Computed values

compound  system  method  remark  result
am-InGaZnO4  O vacancy holding two H (charge +2)  r2SCAN  not checked against measurements; a learned potential made the glass; with the core hole its sign may differ; some sites aren't minima in HSE06; some sites include a lasting rearrangement of the glass  scatter (1σ) of the initial-state O 1s binding-energy shift among 15 sites, each averaged over the non-hydroxyl O within 4 Å of the defect, relative to the same atoms without it 0.07 eV
Ga-Zn-O in the amorphous phase (Ga:Zn at. ratio 1:1)  O vacancy holding two H (charge +2)  r2SCAN  not checked against measurements; a learned potential made the glass; with the core hole its sign may differ; some sites include a lasting rearrangement of the glass  scatter (1σ) of the initial-state O 1s binding-energy shift among 8 sites, each averaged over the non-hydroxyl O within 4 Å of the defect, relative to the same atoms without it 0.08 eV
amorphous InGaZnO_x (In/Ga/Zn molar ratio 3/2/1)  O vacancy holding two H (charge +2)  r2SCAN  not checked against measurements; a learned potential made the glass; with the core hole its sign may differ  scatter (1σ) of the initial-state O 1s binding-energy shift among 8 sites, each averaged over the non-hydroxyl O within 4 Å of the defect, relative to the same atoms without it 0.07 eV